Crystal	Symmetry	Case	Functional	Remark	Result
aqueous reaction of [In(OH)3-NH2]⁻, a cluster representing InN in basic solution, with HF2⁻ to cleave the In-N bond	-	microsolvated by 3 additional H2O, etchant at 1 M, associative route (new group binds the metal first), not the lowest identified	LC-ωPBE-D3(BJ)/SMD//B3LYP-D4	this method missed its lab check; continuum solvation is poor at so high a charge; the metal has fewer neighbors than in many solids, so may react far more easily than its film; the metal may hold too few waters; ωB97M-V's barriers on metals are below measured ones	largest free energy barrier at 25 °C measured from the reactants or any preceding minimum 39.6 kJ/mol
a bilayer of PtSSe (Se-Pt-S from the bottom) on SnS2 in AbC BcA stacking	-	sites lettered from the bottom, anions in capitals, strained to a common lattice	rev-vdW-DF2	not checked against measurements	VB edge position relative to E_vac on the upper side -6.540 eV; CBM vs. vacuum (top surface) -6.085 eV
bilayer of BiTeI (Te-Bi-I from the bottom) in AbC AbC stacking	-	site order: bottom to top, uppercase = anion	r2SCAN+rVV10	not checked against measurements	highest valence-band energy minus the top-side vacuum energy, at 0.24 of the way from the Γ point to the K point -6.144 eV; fraction of the VBM probability density in layer 1 from the bottom 7 %; fraction of the VBM probability density in layer 2 from the bottom 93 %; E_CBM at Γ w.r.t. the vacuum above the top surface -4.703 eV; layer-projected weight of the conduction band minimum (CBM) on layer 1 from the bottom 90 %; layer-projected weight of the conduction band minimum (CBM) on layer 2 from the bottom 10 %
HfO2 (hafnium oxide)	Pca21, No. 29	defect pair of strontium at the hafnium position and fluorine at the oxygen position, charge 0, spin 1/2, on the O site with 3 Hf at a mean 2.10 Å, about C1 symmetry, nucleus: Hf with 7 O at 2.03 to 2.27 Å, 3.99 Å from the atom with the most spin	DD-PBE0 on HSE06 geometries	this charge is never the stable one; the electron may be partly the host's own	integrated spin magnetization in the atom's Voronoi volume 0.009 electrons
amorphous phase of In-Ga-Zn-O with 2:1:2 cation stoichiometry	-	Ga atom (bonded to 4 O; to 5 O without the defect; 2.21 Å from the defect) at an O vacancy (charge 0; the missing O was bonded to 2 In and 2 Ga; nearest metals In at 1.9 Å, Ga at 2.1 Å, Ga at 2.2 Å, In at 2.4 Å and Zn at 2.9 Å)	HSE06 on r2SCAN geometries	such values missed their lab check; a learned potential made the glass; it may ionize in a larger cell; the sign means little, as η is near 1	NQCC C_Q for Ga-71 16.2 MHz
an O vacancy with added F near the interface of amorphous La2O3 on amorphous HfO2	-	0.5 Å into the amorphous HfO2 from interface 1	r²SCAN	one site in one model; not checked against measurements	binding energy of F relative to a free F atom (positive if bound), charge state +1 before and after binding 7.03 eV; F binding energy with EF at the conduction band edge of a-La2O3 (free-atom reference, positive = bound) 6.07 eV
bare α-quartz SiO2(0001) surface, dangling bonds closed by siloxane bridges	-	band of the rock of CH3 bonded to Si (mixed with the antisymmetric Si-C stretch of CH3 bonded to Si; the 3rd highest in wavenumber of 3 such; 2 modes per cell) at the reacting site after the step SiMe3(NMe2) → SiMe3* + NMe2*, A_cell = 1.4 nm²	GGA-PBEsol	such values missed their lab check in r2SCAN+rVV10; the product may have lower forms	intensity-weighted mean harmonic frequency 666 1/cm
exit-channel complex of the gas-phase Ta(CH3O)5 + Si2H6 → TaH(CH3O)4 + CH3OSiH2SiH3 ligand exchange	-	2S+1 = 1	ωB97M-V//ωB97X-D3(BJ)	not checked against measurements	H(298 K) − ΣH(free reactants, 298 K) -7.9 kJ/mol
Ni3Si (nickel silicide)	Pm-3m, No. 221	vacancy-mediated migration of gold, replacing nickel, with a nickel-site vacancy as its partner	optB86b-vdW on r2SCAN geometries	not checked against measurements; an upper bound; activation energies built on it missed their lab check	barrier to long-range 3D migration 1.20 eV; highest saddle-point energy for solute jumps, relative to the most stable solute–vacancy pair 0.55 eV
dissociative ionization of gas-phase SeCl(NiPr2) by electron impact to give Se(NiPr2)⁺ + Cl + 2e⁻	-	-	B2GP-PLYP-D3(BJ)//ωB97X-D3(BJ)	not checked against measurements	thermochemical threshold at 0 K 9.64 eV
MoP (molybdenum phosphide)	P-6m2, No. 187	vacancy-mediated migration of bismuth, replacing molybdenum, with a molybdenum-site vacancy as its partner	optB86b-vdW on r2SCAN geometries	the same calculation in r2SCAN missed its lab check; a structure wasn't relaxed in its final electronic state; a saddle isn't fully relaxed; an upper bound	extrinsic diffusion activation energy (fixed vacancy concentration) 3.49 eV
amorphous In-Ga-Zn oxide (In:Ga:Zn = 5:1:3)	-	O atom (bonded to 4 In; 3.38 Å from the defect) at an O vacancy with one H 3.8 Å away (charge -1; as H on metal; the missing O was bonded to 1 Ga and 2 Zn; the metals nearest to the vacant site are In at 1.6 Å, In at 1.8 Å, Zn at 1.9 Å, Zn at 3.5 Å and In at 3.6 Å)	r²SCAN	such values missed their lab check; a learned potential made the glass; it may ionize in a larger cell; metals trap two of the electrons, and in HSE06 such forms are almost never as stable as charge +1	¹⁷O NMR quadrupolar coupling parameter C_Q 1.47 MHz; ηQ 0.45
SiH3SiHSiH3 on the Si-terminated IrSi(011) surface (axes b < a < c) with a precoverage of 5.1 F per nm²	-	lateral cell area: 1.57 nm²	RPBE//rev-vdW-DF2	the same calculation in rev-vdW-DF2 missed its lab check on clean surfaces; a bond is so stretched that an adsorbate may be little more than its pieces; an adsorbed state may be short-lived; an adsorbate has partly split	E_ads − E_ads(clean surface), positive if weaker 0.49 eV
In-Zn-O in the amorphous phase (In:Zn at. ratio 2:1)	-	O atom (neighbours Zn at 1.97 Å (which has 4 O), In at 2.11 Å (4 O), In at 2.17 Å (6 O); 2.33 Å from the defect) at an O vacancy (charge +2; the missing O was bonded to 3 In and 1 Zn; nearest metals In at 2.1 Å, In at 2.2 Å, Zn at 2.3 Å, In at 2.7 Å and Zn at 3.2 Å)	r2SCAN with half a core hole	such values missed their lab check; a learned potential made the glass; includes a lasting rearrangement of the glass	O K-edge NEXAFS onset shift referenced to the same atom without the defect -0.33 eV; O K-edge XAS centroid shift vs. the same atom in the defect-free structure -0.88 eV
In-Ga-O in the amorphous phase (In:Ga at. ratio 1:1)	-	O atom (bonded to 3 Ga at 1.85 to 2.04 Å), defect-free, melt-quenched sample 7	LAK on r2SCAN geometries	such values missed their lab check; a learned potential made the glass	¹⁷O NMR quadrupolar coupling parameter C_Q 4.31 MHz
Nb_1 on clean MgO(100)	-	-	transition-state theory on r2SCAN+rVV10	this method missed its lab check on barriers	surface-diffusion hop rate per path, lowest-barrier direction, 25 °C 360 s⁻¹; surface-diffusion hop rate per path, lowest-barrier direction, 100 °C 27000 s⁻¹; surface-diffusion hop rate per path, lowest-barrier direction, 250 °C 3.7e+06 s⁻¹; surface-diffusion hop rate per path, lowest-barrier direction, 400 °C 5.7e+07 s⁻¹